Within transition-state theory on HSE06-D3(BJ)//r2SCAN+rVV10, the reaction N-H* + HfCl4 → N-HfCl3* + HCl at a full inhibitor layer of methanesulfonic acid (bound by MeSO3H + NH2* → CH3SO3* + NH3; 3.4 per nm²), less one molecule per cell, on a-Si₃N₄ with 4.3 NH₂/nm² and 4.3 NH/nm² (at a gas pressure of 10 Pa, in a 1.16 nm² simulation cell) (remark: not checked against measurements; an unconfirmed saddle; its edge-sharing tetrahedra may be unusually reactive; one patch of a glass that a learned potential made; the slab has a lower form; with estimated vibrations) is found to have an Arrhenius activation energy of the surface reaction starting from the adsorbed state at 250 °C of 1.23 eV, a log10 of the forward rate constant from the adsorbed state (s⁻¹) at 250 °C of 1.2, a decadic logarithm of the reverse reaction rate constant, k in s⁻¹, at 250 °C of 7.5 and a log10 of the fraction of impinging molecules that react at 250 °C of -3.6.

Within transition-state theory on optB88-vdW//r2SCAN+rVV10, the reaction AlMe2(OiPr) → AlMe(OiPr)* + Me* (AlMe2(OiPr) = isopropoxodimethylaluminium) at a full inhibitor layer of (dimethylamino)trimethylsilane (bound by SiMe3(NMe2) → SiC5H14N* + ½ H2; 1.9 per nm²) on pristine Ru(0001) (at a gas pressure of 10 Pa, in a 1.57 nm² simulation cell) (remark: not checked against measurements; from a constrained structure, not a true saddle; the inhibitors move aside, over an unknown barrier; the top may be a constrained point on the way into the layer; with estimated vibrations) is found to have an Arrhenius activation energy of the surface reaction starting from the adsorbed state at 250 °C of 1.11 eV, a log10 of the forward rate constant from the adsorbed state (s⁻¹) at 250 °C of 2.3, a decadic logarithm of the reverse reaction rate constant, k in s⁻¹, at 250 °C of 0.9 and a base-10 logarithm of the per-site forward rate in s⁻¹ at 250 °C, assuming no reverse reaction of -2.1.

Within transition-state theory on r2SCAN+rVV10, the reaction OH* + AcOH → OAc* + H2O (AcOH = acetic acid) on methylated amorphous SiO2 (a model of SiOCH), with 2.8 Si-CH3 and 1.4 OH per nm² (1.45 nm² cell, gas at 10 Pa) (remark: this method missed its lab check on sticking probabilities; a lower, reacted state exists; one patch of a glass that a learned potential made; the slab may have a lower form) is found to have an Arrhenius activation energy of the surface reaction starting from the adsorbed state at 250 °C of 0.74 eV, a lg(A/s⁻¹) for the forward reaction of the adsorbed reactant, T = 250 °C of 11.6, a log10 of the forward rate constant from the adsorbed state (s⁻¹) at 250 °C of 4.5, a decadic logarithm of the reverse reaction rate constant, k in s⁻¹, at 250 °C of 8.6 and a log10 of the fraction of impinging molecules that react at 250 °C of -5.4.

The reaction HfCp(NMe2)3 → C11H22HfN3* + H* (by C-H scission; HfCp(NMe2)3 = (cyclopentadienyl)tris(dimethylamido)hafnium) at a full inhibitor layer of hexanethiol (bound by HexSH → C6H13S* + ½ H2; 6.1 per nm²), less one molecule per cell, on bare Cu(111) (1.48 nm² cell, gas at 10 Pa) was studied in transition-state theory on optB88-vdW//r2SCAN+rVV10 (remark: not checked against measurements; a lower path may exist; a surface atom is drawn up, over an unknown barrier; from a constrained structure, not a true saddle; with estimated vibrations), where its Arrhenius activation energy of the surface reaction starting from the adsorbed state at 250 °C equals 3.39 eV, its log10 of the forward rate constant from the adsorbed state (s⁻¹) at 250 °C equals -19.9 and its log10 of the fraction of impinging molecules that react at 250 °C equals -32.1.